Computed values

Compound  Space group  System  Functional  Result
LuI3  P63/mmc  I vacancy  the study of a defect in DD-RSH-CAM (with r2SCAN+rVV10's lattice and size correction)  DD-RSH-CAM depth of the defect's deepest level from the nearer band edge 0.75 eV; donor ionization energy of the anion vacancy relative to the conduction band edge from DD-RSH-CAM 0.75 eV
monoclinic diarsenic triselenide  P2_1/c, no. 14  Ni interstitial (Ni(i))  the study of a defect in DD-RSH-CAM (with r2SCAN+rVV10's lattice and size correction)  DD-RSH-CAM depth of the defect's deepest level from the nearer band edge 0.62 eV
monoclinic GaIn2BiS6  P2_1/m, no. 11  Ga interstitial (Ga(i))  the study of a defect in DD-RSH-CAM (with r2SCAN+rVV10's lattice and size correction)  DD-RSH-CAM depth of the defect's deepest level from the nearer band edge 1.19 eV
vacancy-ordered double perovskite caesium zirconium chloride  -  vacant Cl site (VCl)  the study of a defect in DD-RSH-CAM (with r2SCAN+rVV10's lattice and size correction)  DD-RSH-CAM depth of the defect's deepest level from the nearer band edge 1.70 eV; donor ionization energy of the anion vacancy relative to the conduction band edge from DD-RSH-CAM 1.70 eV
cubic Zn4Te3Se  P-43m, no. 215  Al interstitial (Al(i))  the study of a defect in DD-RSH-CAM (with r2SCAN+rVV10's lattice and size correction)  DD-RSH-CAM depth of the defect's deepest level from the nearer band edge 0.91 eV